{"compound": "bilayer ScPS4", "method": "r2SCAN+rVV10", "perpendicular interlayer spring constant per unit area (k_⊥) [GPa/nm]": 42.0, "tangential stiffness [GPa/nm]": 13.4, "vertical separation Δz from the lower layer's top atom to the upper layer's bottom atom [Å]": 1.788}